Computed values

[r2SCAN molecular dynamics] H-terminated Si(111) (one H per surface Si) after addition of 5.2 HF per nm², recoil ejection of H from the surface, 4.168 eV H recoil perpendicular to and away from the surface, site 1.44 Å below the outermost atom, 1 H–Si surface bond, cell area 1.15 nm², 0 K, one run: H height change z(1.95 fs) − z(0) = 0.54 Å, H height change z(4.16 fs) − z(0) = 1.06 Å, H height change z(6.98 fs) − z(0) = 1.55 Å, H height change z(11.44 fs) − z(0) = 2.03 Å, H height change z(20.12 fs) − z(0) = 2.50 Å, H height change z(43.15 fs) − z(0) = 3.02 Å